Crystal; Symmetry; Case; Functional; Remark; Result
reaction Si2Cl6* → 2 SiCl3* on Si-terminated NiSi2(111) precovered with 5.2 CH2CHCH2 per nm²; -; simulation cell of 1.15 nm² in the surface plane; harmonic transition-state theory on r2SCAN+rVV10//rev-vdW-DF2; "the same calculation in rev-vdW-DF2 missed its lab check on clean surfaces' barriers; the surface itself rearranges; the layer has a lower arrangement that the search missed; the barrier may be too high, as the path starts above the reactants' lowest state; the layer rearranges into a higher form than its reference, and a lower one may exist; the search may have missed a lower arrangement of the layer; the barrier may be too low, as DFT didn't follow the whole path; may be too fast, as any rise to the separated fragments isn't counted"; "lg(k_fwd/s⁻¹) at 200 °C -58.6; lg(k_fwd/s⁻¹) at 300 °C -46.3; lg(k_fwd/s⁻¹) at 400 °C -37.6"
beta-Ga2O3; C2/m, No. 12; complex of a missing gallium atom and a substitutional hafnium impurity at the gallium site (VGa–HfGa), charge 0, spin 1, on the Ga site with 4 O at a mean 1.84 Å and the Ga site with 4 O at a mean 1.84 Å, about C2h symmetry, nucleus: Ga with 4 O at 1.83 to 1.88 Å, 3.28 Å from the atom with the most spin, mean of 4 alike; PBEsol on HSE06 geometries; -; "nuclear quadrupole coupling constant (NQCC) of gallium-69 15.0 MHz; spin density integrated over the atom's Voronoi cell -0.001 electrons"
reaction Mo(NH2)Cp2* → Mo(NH2)(Cp)* + (Cp)* on Mo/N-terminated β-Mo2N(001); -; -; harmonic transition-state theory on rev-vdW-DF2; "this method missed its lab check on barriers; an adsorbate's ring lies on the surface, and has nearly left its metal"; "lg(k_fwd/s⁻¹) at 200 °C 5.4; lg(k_fwd/s⁻¹) at 300 °C 6.7; lg(k_fwd/s⁻¹) at 400 °C 7.6"
alpha-cristobalite SiO2 (101) surface carrying 4.9 × 10¹⁴ single silanols/cm²; -; "band of the Si-O stretch of OH bonded to Si (mixed with the motion of the slab's own bonds; 3 modes per cell) at the reacting site after the step O-H* + HfBr4 → O-HfBr3* + HBr, lateral cell size 1.6 nm²"; rev-vdW-DF2; "such values missed their lab check in r2SCAN+rVV10; the product may have lower forms"; ω_harm (intensity-weighted mean) 944 cm⁻¹
hexafluoroacetylacetone (enol) adsorbed on bare wurtzite ZnO(10-10); -; non-dissociative adsorption, θ = 0.75 nm⁻²; rev-vdW-DF2//r2SCAN+rVV10; "not checked against measurements; at best metastable, as a reacted form is lower in r2SCAN+rVV10"; adsorption energy (negative if bound) -1.51 eV
h-BN; -; complex of a substitutional oxygen impurity at the nitrogen site and a substitutional magnesium impurity at the boron site (ON–MgB), at the measured lattice, charge -1, spin 1/2, about Cs symmetry, nucleus: Mg with 3 N at 1.92 to 2.29 Å and 1 O at 2.01 Å, part of the defect, 2.39 Å from the atom with the most spin; DD-PBE0 on HSE06 geometries; -; "CQ(²⁵Mg) 15.8 MHz; spin density integrated over the atom's Voronoi cell 0.168 electrons"
HfO2(-111) (monoclinic, clean surface); -; Si atom (bonded to 2 H and N, and to O of the surface) of intact adsorbed trisilylamine, surface coverage 0.76 nm⁻²; PBEsol ΔSCF on r2SCAN+rVV10 geometries; "not checked against measurements; at best metastable, as a reacted form is lower"; Si 2p3/2 core-electron binding energy shift (ΔCEBE) relative to Si attached to 3 H and N in an isolated SiH3(NSi2H6) molecule -1.10 eV
elementary step NH3* → NH2* + H* on CH2CHCH2-covered Ir(111) with 2.9 preadsorbed CH2CHCH2 per nm²; -; simulation cell of 1.03 nm² in the surface plane; r2SCAN+rVV10//rev-vdW-DF2; the same calculation in rev-vdW-DF2 missed its lab check on clean surfaces' barriers; "energy barrier for the surface reaction from the adsorbed initial state 1.17 eV; Ea,rev (from separately adsorbed products) 1.26 eV; energy of the activated complex relative to the reactant in the gas phase 0.24 eV; ΔEa,app (covered − clean), with gas-phase reference states 0.31 eV"